First-principles data

Crystal, System, Method, Remark, Result
adsorbate-free Ru(0001), "surface Ru atom (bonded to H and 9 Ru, and to Si of the adsorbate; 0.1 Å above the adsorbate-free surface's top heavy atom; one of 3 alike) beside the adsorbed product of the step SiH3* → SiH2* + H* (earlier: SiH4 dissociates at its bond to H), θ = 0.99 nm⁻²", r2SCAN+rVV10, the product may have lower forms, Ru–H bond length 1.80 Å; smallest bond length d(Ru–Ru) 2.62 Å; longest Ru–Ru bond length 2.80 Å; length of the Ru-Si bond to the adsorbed species 2.34 Å
pristine RuAl(110), "surface Ru atom (bonded to H, 6 Al and 4 Ru, and to Si of the adsorbate; 0.1 Å above the adsorbate-free surface's top heavy atom; one of 2 alike) beside reacted SiH3(NEt2) (split into C4H11NSi (on Al and Ru) and 2 × H (on Ru)), θ = 1.00 nm⁻²", r2SCAN+rVV10, other products may be lower, Ru–H bond length 1.76 Å; smallest bond length d(Ru–Al) 2.56 Å; max. Ru-Al bond distance 2.66 Å; smallest bond length d(Ru–Ru) 2.93 Å; longest Ru–Ru bond length 3.04 Å; length of the Ru-Si bond to the adsorbed species 2.35 Å